InGaZnO4 [R3m, #160]
functional: DFT (PBEsol)
remark: doubtful
εs: 11.3

RbAg2PS4 [I-42m, #121], on the lattice of KAg2PS4
functional: DFT (PBEsol)
εs: 9.6

ordered AlP0.75As0.25 [R3m, #160]
functional: DFT (r2SCAN)
εs: 9.7

Li2SiF6 [P321, #150], on the lattice of Li2GeF6
functional: DFT (r2SCAN)
εs: 8.0